According to DFT (PBEsol), Bi substituting for Se (next to 1 Sn and 2 Ti) in a sheet of TiSnSe4 (4.17% Bi) (remark: doubtful) has an E_vac − E_F of 5.33 eV.

According to DFT (PBEsol), the neutral Hf vacancy (VHf) in a sheet of HfZrN2Cl2 (24-atom cell) has a net spin magnetisation per cell of 2 μ_B and a largest atomic spin magnetic moment of 0.170 μ_B.

According to DFT (PBE), Mg6Se2STe3 [P-62m, no. 189] has an isotropic aggregate V_S of 2.333 km s⁻¹ and an elastic Debye temperature θ_D of 272.1 K.

According to r2SCAN meta-GGA, BST50 [Fm-3m, no. 225] (remark: doubtful: the cell and its end members may not have kept one structure) has a mixing enthalpy with respect to Pm-3m SrTiO3 and Pm-3m BaTiO3 of 9.147 meV per atom.

At the DFT (PBE) level, Sn2F3I(110) [Cmcm, no. 63] (12.2 Å film) shows an EA of 2.61 eV.

At the PET-OMat-S (machine-learned potential) level, TbYNi4 [F-43m, no. 216] shows an E_f of -0.43 eV per atom.

At the SevenNet-0 (machine-learned potential) level, neutral antisite vanadium on the Ta sublattice in TaNbVN3 [P3, no. 143] (36-atom cell, from the pure elements) shows an E_form of 0.34 eV.

According to revPBE, a slab model of the (001) surface of Si2C3 (about 8 Å thick, with Sn for the outermost Si) has a DOS near E_F (about ±0.2 eV) of 0.201 states/eV per atom.

At the DFT-LDA level, Ba2Ca2HfTi3O12 [P-4, no. 81] (remark: doubtful: the cell and its end members may not have kept one structure) shows a mixing enthalpy with respect to I-42m BaCaTi2O6 and I-42m BaCaHf2O6 of 5.785 meV per atom.

According to DFT (PBEsol), vacancy-ordered double perovskite cesium hexachloroplatinate has an E_f of -1.36 eV per atom.

At the MACE-MPA-0 (machine-learned potential) level, RuNiSi4 [P4/mmm, no. 123] (remark: doubtful: it relaxed to a cell whose proportions differ from the given one's by over 8%) shows an average volume per atom of 14.4 Å³ per atom.

At the HSE03 level, the neutral S vacancy (VS) (site 1 of 5) in Cd3Zn3S5Te [P3m1, no. 156] (36-atom cell) shows a calculated largest spacing between adjacent energy levels near the Fermi level of 0.915 eV and a calculated gap between the highest occupied and lowest unoccupied levels of 0.915 eV.

According to PBE+D3, Al5PAs4 [R3m] has a calculated E_gap of 1.47 eV.

At the DFT (PBE) level, neutral antisite In on the As sublattice (InAs) (site 3 of 4) in In2GaSbAs2 [P3m1, no. 156] (48-atom cell, from the pure elements) shows an E_form of 1.39 eV.

According to optB88-vdW, a 2D slab of zirconium ditelluride [P-3m1, no. 164] (3 layers) has a DOS near E_F (about ±0.2 eV) of 0.319 states/eV per atom.

According to HSE06 hybrid DFT, PbSn2SSe2(10-10) [P-3m1, no. 164] (3.6 Å film) has a calculated E_gap of 0.70 eV.

At the revPBE level, cobalt monoboride(001) [Pnma, no. 62] (7.8 Å film) shows a DOS near E_F (about ±0.2 eV) of 0.702 states/eV per atom.

According to optB88-vdW, theta-alumina(100) (5.8 Å film) has a VBM depth below vacuum of 7.28 eV.

According to DFT (PBE), Na2LiAg2F5 [Imm2] has a density ρ of 4.484 g/cm³, an average nearest-neighbour interatomic distance of 2.284 angstrom, a length of lattice vector a of 3.231 angstrom, a b lattice parameter of 4.825 angstrom, a unit cell dimension c of 17.28 angstrom and an average distance from Na to its 6 nearest neighbors of 2.379 angstrom.

At the DFT (PBE) level, the neutral As vacancy (VAs) in Li2Mg3As2S [P4/mmm, no. 123] (32-atom cell) shows an average nearest-neighbor outward relaxation at the defect site of 0.174 angstrom and a largest host-atom relaxation distance of 0.421 angstrom.

According to DFT (PBEsol), Te8S(100) [C2, no. 5] (14.7 Å film) has an EA of 4.20 eV.

At the DFT (PBEsol) level, LaIrSi3(100) [I4mm, no. 107] (6.4 Å film) shows a DOS near E_F (about ±0.2 eV) of 0.386 states/eV per atom.

According to DFT (PBEsol), Si at the N position (SiN) (next to 3 Al and 1 Ga) in Ga4AlN3P2 [Cm, no. 8] (1 in 9) has a DOS near E_F (about ±0.4 eV) of 0.104 states/eV per atom.

At the DFT (PBE) level, Sn at the Sb position (SnSb) in B2AsSb [R3m, no. 160] (1 in 7) shows a calculated largest spacing between adjacent energy levels near the Fermi level of 0.665 eV and a calculated gap between the highest occupied and lowest unoccupied levels of 0.000 eV.